Calculated properties

Formula & System & Functional & Remark & Result \\
\hline
O interstitial near the interface between Al₂O₃ and Ga-terminated GaAs(001) & 8.1 Å into the GaAs from interface 2, the lower cation-terminated (001) face of GaAs against Al2O3, bonded to 1 As + 1 Ga at charge 0, bonded to 4 Ga at charge -2 & TASK & one site in one model; the same calculation in HSE06 missed its lab check & effective correlation energy U (charge -1) -2.02 eV \\
cleavage of SiH₃N(CH₃)₂* into SiH₂N(CH₃)₂* and H* on NiSi(111) with Ni/Si termination and 1.9 preadsorbed Cp per nm² & A = 1.54 nm² & rev-vdW-DF2 & this method missed its lab check on clean surfaces' barriers; the saddle has no imaginary mode on a rigid slab; any barrier to entering the layer is left out; the saddle is mainly another motion than the bond's breaking & energy of the transition state relative to the gas-phase reactant -0.62 eV \\
α-cristobalite SiO2(101) with 4.9 single silanols per nm² & reaction Ga-O-H* + TiCl4 → Ga-O-TiCl3* + HCl (next cycle's ligand exchange; following O-H* + GaMe3 → O-GaMe2* + CH4 and then O-GaMe2* + H2O → O-GaMe(OH)* + CH4 and then O-GaMe(OH)* + H2O → O-Ga(OH)2* + CH4; the grafted Ga is bonded to one O and one OH of the surface), 1.63 nm² cell & transition-state theory on RPBE//r²SCAN+rVV10 & r2SCAN+rVV10 missed its lab check on barriers; the starting surface has a lower form & log10 of the rate of crossing the barrier in s⁻¹ (from the gas at 1 Torr, per free site, 300 °C) -2.0; log10 of the rate of crossing the barrier in s⁻¹ (from the gas at 1 Torr, per free site, 400 °C) -1.6 \\
aluminum nitride & Hf–Ca complex (Hf_Al–Ca_Al), charge -1, spin 1/2, about C1 symmetry, nucleus: Al with 4 N at 1.84 to 1.93 Å, 3.07 Å from the atom with the most spin & DD-PBE0 on HSE06 geometries & the isotropic part lacks core polarization & isotropic ²⁷Al hyperfine coupling a -4.01 MHz; axial ²⁷Al hyperfine coupling b (A∥ = a + 2b) 6.47 MHz \\
a-GaZnO (Ga:Zn = 1:1) & Zn atom (bonded to 3 O and 1 H; to 4 O without the defect; 1.82 Å from the defect) at an O vacancy holding two H (charge 0; as two H on metals; the missing O was bonded to 1 Ga and 2 Zn; nearest metals Ga at 1.8 Å, Zn at 2.0 Å, Zn at 2.1 Å, Zn at 2.8 Å and Zn at 3.7 Å) & DFT-r2SCAN & such values missed their lab check; a learned potential made the glass & quadrupole coupling C_Q of ⁶⁷Zn -22.8 MHz; field-gradient asymmetry η 0.47 \\
gaseous Si(SiH3)Cl3 & name: trichloro(silyl)silane & binary-encounter-Bethe (BEB) theory on G0W0 levels//ωB97X-D3(BJ) & not checked against measurements & electron-impact ionization rate coefficient (Maxwellian electrons, kT = 2 eV) 2.9e-16 m³/s; electron-impact ionization rate coefficient (Maxwellian electrons, kT = 3 eV) 3e-15 m³/s; electron-impact ionization rate coefficient (Maxwellian electrons, kT = 5 eV) 2.2e-14 m³/s; electron-impact ionization rate coefficient (Maxwellian electrons, kT = 10 eV) 1.2e-13 m³/s \\
pristine Ru(0001) & band of the symmetric Ru-N stretch of N bonded to two C and two Ru (mixed with the motion of the slab's own bonds; one mode per cell) at the reacting site before the step SiMe3* → SiMe2* + Me* (earlier: SiMe3(NMe2) dissociates at its bond to NMe2), simulation cell of 1.0 nm² & rev-vdW-DF2 & - & mean length of the stretching bonds 2.157 Å \\
AlH₂(CH₃) on η2-CuAl(001), Al/Cu termination, axes chosen so that b < c < a & - & RPBE//rev-vdW-DF2 & the same calculation in rev-vdW-DF2 missed its lab check & adsorption energy (negative if bound) -1.72 eV; formation energy (against Al(s), CH4(g) and H2(g)) -0.18 eV \\